gaseous [Cu(NMe2)]2 / PBE0-D3(BJ) / Cu-N bond length (central atom to ligand): 1.990 angstrom / intrinsic atomic orbital partial charge on the central copper: 0.54 e / atoms-in-molecules (AIM) charge of the central Cu atom: 0.48 e / separation of the two central atoms: 2.268 angstrom
gaseous [Cu(iPr-fmd)]2, iPr-fmd: N,N'-diisopropylformamidinato / PBE0-D3(BJ) / Cu-N bond length (central atom to ligand): 1.870 angstrom / intrinsic atomic orbital partial charge on the central copper: 0.53 e / atoms-in-molecules (AIM) charge of the central Cu atom: 0.53 e / separation of the two central atoms: 2.529 angstrom
gas-phase protolysis Cu(Me-amd) + N2H4 → Cu(NH2NH) + HMe-amd, HMe-amd: N,N'-dimethylacetamidine, Me-amd: N,N'-dimethylacetamidinate / ωB97X-D3(BJ) / Cu–N internuclear separation for the new bond in the first-listed product: 1.84 angstrom / Cu–N Mayer bond order in the first product (new bond): 1.08 / q_Cu (Hirshfeld, product 1): 0.32 e / H-N bond length in the second product (bond formed by the reaction): 1.00 angstrom / MBO of the newly formed H–N bond in product 2: 0.97
gaseous Cu(NH2) / PBE0-D3(BJ) / Cu-N bond length (central atom to ligand): 1.804 angstrom / intrinsic atomic orbital partial charge on the central copper: 0.48 e / atoms-in-molecules (AIM) charge of the central Cu atom: 0.42 e
the transition state of the gas-phase ligand exchange Cu(Me-amd) + SiH3N(CH3)2 → Cu(N(CH3)2) + SiH3N(C(CH3)(NCH3))(CH3), singlet path, step 1 of 2; Me-amd: N,N'-dimethylacetamidinate / ωB97X-D3(BJ) / r(Cu–N) of the scissile bond: 1.90 angstrom / Mayer bond order of the Cu–N bond broken in the reaction: 0.60 / r(Si–N) of the scissile bond: 1.94 angstrom / Mayer bond order of the Si–N bond broken in the reaction: 0.67 / Cu–N separation for the bond created by the reaction: 1.93 angstrom / bond order (Mayer) of the Cu–N bond formed on going from reactants to products: 0.57
product complex of the gas-phase protolysis Cu(iPr-amd) + HCOOH → Cu(HCOO) + HiPr-amd, singlet; HiPr-amd: N,N'-diisopropylacetamidine, iPr-amd: N,N'-diisopropylacetamidinate / ωB97X-D3(BJ) / r(Cu–N) of the scissile bond: 1.90 angstrom / Mayer bond order of the Cu–N bond broken in the reaction: 0.65 / r(H–O) of the scissile bond: 1.94 angstrom / Mayer bond order of the H–O bond broken in the reaction: 0.11 / Cu–O separation for the bond created by the reaction: 1.89 angstrom / bond order (Mayer) of the Cu–O bond formed on going from reactants to products: 0.71
gaseous Cu(NMe2)⁺, doublet, cation of: (dimethylamido)copper / ωB97X-D3(BJ) (remark: a structure keeps a stray imaginary mode) / distance between the copper and nitrogen atoms: 1.891 angstrom
reactant complex of the gas-phase ligand exchange Cu(Me-amd) + SiH3N(CH3)2 → Cu(N(CH3)2) + SiH3N(C(CH3)(NCH3))(CH3), singlet; Me-amd: N,N'-dimethylacetamidinate / ωB97X-D3(BJ) / r(Cu–N) of the scissile bond: 1.89 angstrom / Mayer bond order of the Cu–N bond broken in the reaction: 0.83 / r(Si–N) of the scissile bond: 1.79 angstrom / Mayer bond order of the Si–N bond broken in the reaction: 0.87 / Cu–N separation for the bond created by the reaction: 1.96 angstrom / bond order (Mayer) of the Cu–N bond formed on going from reactants to products: 0.46
reactant complex of the gas-phase protolysis Cu(Me-amd) + HCl → CuCl + HMe-amd, singlet; HMe-amd: N,N'-dimethylacetamidine, Me-amd: N,N'-dimethylacetamidinate / ωB97X-D3(BJ) / r(Cu–N) of the scissile bond: 2.01 angstrom / Mayer bond order of the Cu–N bond broken in the reaction: 0.88 / r(H–Cl) of the scissile bond: 1.29 angstrom / Mayer bond order of the H–Cl bond broken in the reaction: 0.94 / Cu–Cl separation for the bond created by the reaction: 2.23 angstrom / bond order (Mayer) of the Cu–Cl bond formed on going from reactants to products: 0.45
reactant complex of the gas-phase ligand exchange Cu(iPr-amd) + SiH3N(CH3)2 → Cu(N(CH3)2) + SiH3N(C(CH3)(NCH(CH3)2))(CH(CH3)2), singlet; iPr-amd: N,N'-diisopropylacetamidinate / ωB97X-D3(BJ) / r(Cu–N) of the scissile bond: 1.89 angstrom / Mayer bond order of the Cu–N bond broken in the reaction: 0.83 / r(Si–N) of the scissile bond: 1.77 angstrom / Mayer bond order of the Si–N bond broken in the reaction: 0.90 / Cu–N separation for the bond created by the reaction: 1.96 angstrom / bond order (Mayer) of the Cu–N bond formed on going from reactants to products: 0.47
transition state of the gas-phase protolysis Cu(iPr-amd) + N2H4 → Cu(NH2NH) + HiPr-amd, singlet path; HiPr-amd: N,N'-diisopropylacetamidine, iPr-amd: N,N'-diisopropylacetamidinate / ωB97X-D3(BJ) / breaking Cu–N bond length: 1.92 angstrom / MBO of the breaking Cu–N bond: 0.57 / breaking H–N bond length: 1.35 angstrom / MBO of the breaking H–N bond: 0.57 / Cu···N separation in the nascent bond: 1.93 angstrom / Mayer bond order of the forming Cu-N bond: 0.69
transition state of the gas-phase ligand exchange Cu(dmap)2 + BH3 → CuH(dmap) + BH2OCH(CH2N(CH3)2)(CH3), doublet path, step 1 of 2; dmap: 1-dimethylamino-2-propoxide / ωB97X-D3(BJ) / r(Cu–N) of the scissile bond: 2.08 angstrom / Mayer bond order of the Cu–N bond broken in the reaction: 0.68 / r(B–H) of the scissile bond: 1.29 angstrom / Mayer bond order of the B–H bond broken in the reaction: 0.74 / Cu–H separation for the bond created by the reaction: 1.86 angstrom / bond order (Mayer) of the Cu–H bond formed on going from reactants to products: 0.28
gaseous Cu(NH2)(acac), name: (acetylacetonato)(amido)copper / ωB97X-D3(BJ) / distance between the copper and nitrogen atoms: 1.794 angstrom / Cu–O interatomic distance (central atom to ligand): 1.919 angstrom / θ_min(N–Cu–O): 132 deg / ∠(N–Cu–O)_max: 133 deg / O–Cu–O interatomic angle: 95 deg
transition state of the gas-phase silylation Cu(iPr-amd) + Si2H6 → Cu(SiH3) + SiH3N(C(CH3)(NCH(CH3)2))(CH(CH3)2), singlet path; iPr-amd: N,N'-diisopropylacetamidinate / ωB97X-D3(BJ) / breaking Cu–N bond length: 1.91 angstrom / MBO of the breaking Cu–N bond: 0.68 / breaking Si-Si bond distance: 2.63 angstrom / Mayer bond order for the silicon–silicon bond being cleaved: 0.47 / Cu···Si separation in the nascent bond: 2.27 angstrom / Mayer bond order of the forming Cu-Si bond: 0.64
intermediate of the gas-phase ligand exchange Cu(iPr-amd) + AlCl3 → CuCl + Al(iPr-amd)Cl2, singlet, with both the old and the new bonds; iPr-amd: N,N'-diisopropylacetamidinate / ωB97X-D3(BJ) / r(Cu–N) of the scissile bond: 1.92 angstrom / Mayer bond order of the Cu–N bond broken in the reaction: 0.60 / r(Al–Cl) of the scissile bond: 2.27 angstrom / Mayer bond order of the Al–Cl bond broken in the reaction: 0.69 / Cu–Cl separation for the bond created by the reaction: 2.21 angstrom / bond order (Mayer) of the Cu–Cl bond formed on going from reactants to products: 0.62
an intermediate of the gas-phase ligand exchange Cu(Me-amd) + Zn(C2H5)2 → Cu(C2H5) + Zn(Me-amd)(C2H5), singlet, with both the old and the new bonds; Me-amd: N,N'-dimethylacetamidinate / ωB97X-D3(BJ) / r(Cu–N) of the scissile bond: 1.90 angstrom / Mayer bond order of the Cu–N bond broken in the reaction: 0.64 / r(Zn–C) of the scissile bond: 2.40 angstrom / Mayer bond order of the Zn–C bond broken in the reaction: 0.33 / Cu–C separation for the bond created by the reaction: 1.96 angstrom / bond order (Mayer) of the Cu–C bond formed on going from reactants to products: 0.73